formula & case & functional & remark & mean N–Ru bond distance between adsorbate and surface [angstrom] & mean Q$_{Bader}$ of a molecule's largest adsorbed fragment [e] & change in the cell's dipole moment from the uninhibited surface (positive if its positive end points outward) [e Å] \\
\hline
amorphous RuO$_{2}$ film on Ru(0001) bearing 3.8 OH/nm² (model of the native oxide on Ru) & inhibitor layer of aniline (bound by aniline + OH* → C6H6N* + H2O), supercell area 1.57 nm², surface density 0.6 molecules per nm² & r2SCAN+rVV10 & one patch of a glass that a learned potential made; sensitive to the site & 2.08 & -0.18 & 0.31 \\